First-principles data

Within DFT-HSE06, the point defect V$_{\mathrm{O}}^{×}$ in BiO$_6$PtRa (No. 149) (27-atom cell, from the pure elements) (remark: doubtful: it includes the strain energy of another functional's geometry) is found to have a formation energy of -0.44 eV.
The point defect V$_{\mathrm{Ta}}^{×}$ (3-fold site) in C$_3$Hf$_2$Ta$_2$ (No. 160) (28-atom cell, from the pure elements) was studied in DFT-HSE06 (remark: doubtful: it includes the strain energy of another functional's geometry), where its formation energy equals 4.67 eV.
Within DFT-HSE06, the point defect Si$_{\mathrm{i}}^{×}$ in Au$_5$SbSi (No. 123) (28-atom cell, from the pure elements) (remark: doubtful: it includes the strain energy of another functional's geometry) is found to have a formation energy of 2.37 eV.
Within DFT-PBEsol, a neutral Cd vacancy (site 1 of 2) in Mg2Cd2S3Te (R3m) (32-atom cell, from the pure elements) is found to have a formation energy of 3.43 eV.
The point defect V$_{\mathrm{Si}}^{×}$ (6-fold site) in OSi$_{10}$Sr$_{10}$ (No. 12) (42-atom cell, from the pure elements) was studied in PET-MAD-S 1.6 (machine-learned potential), where its formation energy equals 1.49 eV.
The point defect V$_{\mathrm{Al}}^{×}$ in AlIn$_2$MgSr (No. 119) (25-atom cell, from the pure elements) was studied in DFT (LDA) (remark: doubtful: it includes the strain energy of another functional's geometry), where its formation energy equals 1.41 eV.
The point defect V$_{\mathrm{Sb}}^{×}$ in Cs$_5$CuSb$_2$ (No. 166) (32-atom cell, from the pure elements) was studied in DFT-r2SCAN, where its formation energy equals 3.84 eV.
Within rSCAN, the point defect V$_{\mathrm{Se}}^{×}$ (site 3 of 4) in MgPbSe$_6$Sn$_4$ (No. 10) (24-atom cell, from the pure elements) (remark: doubtful: it includes the strain energy of another functional's geometry) is found to have a formation energy of 2.30 eV.
Within DFT-r2SCAN, the point defect V$_{\mathrm{Sr}}^{×}$ in strontium hafnium oxide (No. 148) (30-atom cell, from the pure elements) is found to have a formation energy of 9.81 eV.
The point defect V$_{\mathrm{Cu}}^{×}$ (3-fold site) in covellite copper(II) sulphide (No. 194) (36-atom cell, S-rich) was studied in WC (remark: doubtful: it includes the strain energy of another functional's geometry), where its formation energy equals 0.54 eV.
The point defect V$_{\mathrm{Ru}}^{×}$ (next to 1 Pt, 5 Ru and 7 Ta) in PtRu$_6$Ta$_5$ (No. 12) (24-atom cell, from the pure elements) was studied in DFT-r2SCAN, where its formation energy equals 2.16 eV.
Within DFT-r2SCAN, a neutral As vacancy (site 1 of 3) in Ga9NAs8 (P31m) (36-atom cell, from the pure elements) is found to have a formation energy of 3.19 eV.
Within optB88-vdW, a neutral Cd vacancy (site 2 of 2) in Cd2Zn4S3Se3 (Pm) (24-atom cell, from the pure elements) (remark: doubtful: it includes the strain energy of another functional's geometry) is found to have a formation energy of 2.80 eV.
The point defect Ca$_{\mathrm{Ga}}^{×}$ (4-fold site) in AuCaGa$_2$Zn (No. 44) (25-atom cell, from the pure elements) was studied in DFT-r2SCAN, where its formation energy equals 0.77 eV.
Within DFT-HSE06, the point defect V$_{\mathrm{Pd}}^{×}$ in AuPd$_2$Sn (No. 123) (32-atom cell, from the pure elements) (remark: doubtful: it includes the strain energy of another functional's geometry) is found to have a formation energy of 1.17 eV.
Within DFT (LDA), the point defect H$_{\mathrm{i}}^{×}$ in perovskite potassium metatantalate (40-atom cell, from the pure elements) (remark: doubtful: it includes the strain energy of another functional's geometry) is found to have a formation energy of 0.61 eV.
Within DFT-r2SCAN, the point defect Mo$_{\mathrm{Ag}}^{×}$ in Ag$_2$Mo$_5$ (No. 139) (35-atom cell, Ag-rich) is found to have a formation energy of -1.18 eV.
Within rVV10, the point defect B$_{\mathrm{i}}^{×}$ in C$_2$Si$_2$U$_3$ (No. 139) (35-atom cell, from the pure elements) (remark: doubtful: it includes the strain energy of another functional's geometry) is found to have a formation energy of 1.35 eV.
A neutral He interstitial in Li9NS3 (Pm-3m) (52-atom cell, from the pure elements) was studied in MACE-MPA-0 (machine-learned potential), where its formation energy equals 0.01 eV.
The point defect V$_{\mathrm{Te}}^{×}$ (site 2 of 5) in Cd$_3$Mg$_2$Te$_5$ (No. 8) (30-atom cell, from the pure elements) was studied in DFT (LDA) (remark: doubtful: it includes the strain energy of another functional's geometry), where its formation energy equals 3.51 eV.
A neutral Ga vacancy in MgLaGa2Al (I-4m2) (25-atom cell, from the pure elements) was studied in DFT-PBEsol, where its formation energy equals 0.99 eV.
Within DFT-r2SCAN, the point defect Mo$_{\mathrm{Ru}}^{×}$ (next to 6 Ru, 4 Ta and 4 W) in MoRu$_5$Ta$_2$W$_2$ (No. 10) (30-atom cell, from the pure elements) is found to have a formation energy of 0.04 eV.
Within DFT-HSE06, the point defect Mo$_{\mathrm{Ge}}^{×}$ (next to 2 Ge, 1 Mo and 5 Pd) in Ge$_3$MoPd$_2$ (No. 26) (24-atom cell, from the pure elements) (remark: doubtful: it includes the strain energy of another functional's geometry) is found to have a formation energy of 3.01 eV.
Within PBEsol+D3, the point defect Li$_{\mathrm{i}}^{×}$ in M-carbon (C) (32-atom cell, from the pure elements) (remark: doubtful: it includes the strain energy of another functional's geometry) is found to have a formation energy of 4.82 eV.
The point defect V$_{\mathrm{Y}}^{×}$ in PSeYZr (No. 160) (28-atom cell, from the pure elements) was studied in DFT-PBEsol, where its formation energy equals 3.24 eV.
The point defect In$_{\mathrm{Mn}}^{×}$ in GeIn$_2$MnO$_6$ (No. 146) (40-atom cell, from the pure elements) was studied in DFT-r2SCAN, where its formation energy equals 1.65 eV.
Within MACE-MPA-0+D3(BJ) (machine-learned potential), a neutral Te-on-Cd antisite (site 1 of 4) in Cd2ZnS2Te (P3m1) (36-atom cell, from the pure elements) is found to have a formation energy of 2.37 eV.
Within DFT-HSE06, a neutral H interstitial in Rb2O (R-3m) (24-atom cell, Rb-rich) (remark: doubtful: it includes the strain energy of another functional's geometry) is found to have a formation energy of -1.20 eV.
Within DFT-r2SCAN, the point defect V$_{\mathrm{Pt}}^{×}$ (site 1 of 2) in Ba$_2$Pt$_3$ (No. 15) (30-atom cell, Ba-rich) is found to have a formation energy of 0.34 eV.
The point defect Li$_{\mathrm{i}}^{×}$ in Pt$_3$S$_3$SeTe$_2$ (No. 156) (36-atom cell, from the pure elements) was studied in PET-MAD-S 1.6 (machine-learned potential) (remark: doubtful: it includes the strain energy of another functional's geometry), where its formation energy equals -0.87 eV.
A neutral N interstitial in TiMoAl6 (P4/mmm) (32-atom cell, from the pure elements) was studied in r2SCAN-L (remark: doubtful: it includes the strain energy of another functional's geometry), where its formation energy equals -0.20 eV.
Within optPBE-vdW, the point defect Al$_{\mathrm{Hf}}^{×}$ in Al$_4$C$_6$HfZr$_2$ (No. 166) (52-atom cell, from the pure elements) (remark: doubtful: it includes the strain energy of another functional's geometry) is found to have a formation energy of 3.92 eV.